Computed values

| Crystal | Space group | System | Functional | Remark | Result |
|---|---|---|---|---|---|
| AgF6GaSn | P3 | same cell size and shape as InSnGaF6 | rev-vdW-DF2 | - | average nearest-neighbour interatomic distance 2.049 angstrom; average Ag-site bond length (9 nearest neighbors) 2.948 angstrom |
| Ag5Pt3 | Cmmm | +2.25% shear deformation between [100] and [010] | r²SCAN | - | average nearest-neighbour interatomic distance 2.799 angstrom; shortest Pt nearest-neighbour distance 2.764 angstrom; longest Pt–neighbour distance in the first coordination sphere 2.932 angstrom |
| t-O2Zr | - | +1.5% shear deformation between [100] and [001] | HSE06 | - | average nearest-neighbour interatomic distance 2.071 angstrom; shortest Zr nearest-neighbour distance 2.070 angstrom; longest Zr–neighbour distance in the first coordination sphere 2.075 angstrom |
| MnPt2Sb | I4/mmm | same cell size and shape as MnRh2Sb | PBEsol | - | average nearest-neighbour interatomic distance 2.710 angstrom; average Pt-site bond length (12 nearest neighbors) 2.769 angstrom |
| Co4Mn3Pt | P-4m2 | +1.5% shear deformation between [100] and [001] | PBEsol | doubtful | average nearest-neighbour interatomic distance 2.448 angstrom; shortest Pt nearest-neighbour distance 2.528 angstrom; longest Pt–neighbour distance in the first coordination sphere 2.626 angstrom |
| Fe2Mn | C2/m | uniaxial [010] strain of +3%, laterally clamped | PBEsol | - | average nearest-neighbour interatomic distance 2.438 angstrom; shortest Mn nearest-neighbour distance 2.439 angstrom; longest Mn–neighbour distance in the first coordination sphere 2.495 angstrom |
| Ag4Mo | I4/m | same cell size and shape as MoPd4 | r²SCAN | - | average nearest-neighbour interatomic distance 2.733 angstrom; average Ag-site bond length (12 nearest neighbors) 2.761 angstrom |
| CGeSi2 | Cm | +1.5% biaxial strain parallel to (001), zero out-of-plane strain | r²SCAN | - | average nearest-neighbour interatomic distance 2.079 angstrom; shortest Si nearest-neighbour distance 1.879 angstrom; longest Si–neighbour distance in the first coordination sphere 2.337 angstrom |
| AsCeSb | P4/nmm | same cell size and shape as UAsSb | PBEsol | - | average nearest-neighbour interatomic distance 2.851 angstrom; average Ce-site bond length (9 nearest neighbors) 3.042 angstrom |
| PPbRb | P63mc | same cell size and shape as RbPbAs | HSE06 | - | average nearest-neighbour interatomic distance 2.975 angstrom; average P-site bond length (3 nearest neighbors) 2.794 angstrom |
| Ga6La3Mg5Sc | F222 | same cell size and shape as La3Y5ScGa6 | PBEsol | - | average nearest-neighbour interatomic distance 2.881 angstrom; average Mg-site bond length (8 nearest neighbors) 3.073 angstrom |
| BiInSb2Te6 | Imm2 | +3.6% shear deformation between [001] and [010] | r²SCAN | - | average nearest-neighbour interatomic distance 3.090 angstrom; shortest In nearest-neighbour distance 3.161 angstrom; longest In–neighbour distance in the first coordination sphere 3.215 angstrom |
| Ag3In4Sn | P4mm | same cell size and shape as Ni3In4Sn | r²SCAN | - | average nearest-neighbour interatomic distance 2.856 angstrom; d_avg (Ag site to first-shell neighbours) 2.895 angstrom |
| S4Te2Ti3 | P3m1 | same cell size and shape as Hf3S4Te2 | r²SCAN+D3(BJ) | - | average nearest-neighbour interatomic distance 2.543 angstrom; d_avg (Ti site to first-shell neighbours) 2.467 angstrom |
| Bi2Se | P-3m1 | +1.5% shear deformation between [11-20] and [1-100] | r²SCAN+D3(BJ) | doubtful: the k-mesh, or the interpolation on it, may be too coarse | average nearest-neighbour interatomic distance 2.966 angstrom; shortest Se nearest-neighbour distance 2.891 angstrom; longest Se–neighbour distance in the first coordination sphere 3.095 angstrom |
| LaO12Sb2Sn2Y | P31m | +2.25% biaxial strain parallel to (0001), zero out-of-plane strain | r²SCAN | - | average nearest-neighbour interatomic distance 2.080 angstrom; shortest La nearest-neighbour distance 2.344 angstrom; longest La–neighbour distance in the first coordination sphere 2.344 angstrom |
| AlCo3Y2 | R-3m | same cell size and shape as Y2FeCo3 | PBEsol | - | average nearest-neighbour interatomic distance 2.592 angstrom; average Al-site bond length (6 nearest neighbors) 2.456 angstrom |
| Mn4NiPd3 | I4/mmm | same cell size and shape as Mn4Co3Ni | PBEsol | - | average nearest-neighbour interatomic distance 2.432 angstrom; average Pd-site bond length (8 nearest neighbors) 2.461 angstrom |
| FeSi2Zr2 | C2/m | uniaxial [001] strain of -1.5%, laterally clamped | r²SCAN | - | average nearest-neighbour interatomic distance 2.448 angstrom; shortest Si nearest-neighbour distance 2.239 angstrom; longest Si–neighbour distance in the first coordination sphere 2.882 angstrom |
| MnNi4PtRu2 | P4/mmm | same cell size and shape as MnFe2PtNi4 | PBEsol | - | average nearest-neighbour interatomic distance 2.508 angstrom; average Ru-site bond length (12 nearest neighbors) 2.531 angstrom |
| Cs2AlInC4O12 | P-1 | on the lattice of Cs2AlGaC4O12 | HSE06 | - | average nearest-neighbour interatomic distance 1.510 angstrom; average In-site bond length (6 nearest neighbors) 2.121 angstrom |
| Fe5Co2Pt | R3m | on the lattice of Fe5Co2Ni | r²SCAN | - | average nearest-neighbour interatomic distance 2.380 angstrom; average Pt-site bond length (8 nearest neighbors) 2.503 angstrom |
| gamma-O5Ti3 | - | +1.5% shear deformation between [010] and [100] | r²SCAN | - | average nearest-neighbour interatomic distance 1.946 angstrom; shortest O nearest-neighbour distance 1.882 angstrom; longest O–neighbour distance in the first coordination sphere 2.177 angstrom |
| YScAl6 | P4/mmm | on the lattice of YScGa6 | r²SCAN | - | average nearest-neighbour interatomic distance 2.905 angstrom; average Al-site bond length (12 nearest neighbors) 2.943 angstrom |